Simulation summary

When Mo6BiSe8 (No. 148) is calculated with r2SCAN meta-GGA, the interband ε2 (0.5 eV) is 8.0, the interband ε2 (0.75 eV) is 14, the interband ε2 (1 eV) is 25, the interband ε2 (1.25 eV) is 15, the interband ε2 (1.5 eV) is 12 and the interband ε2 (2 eV) is 10. We ran r2SCAN meta-GGA on RhMgSc2 (No. 123) and found that its interband ε2 (3 eV) is 7.6 and its interband ε2 (5 eV) is 9.2.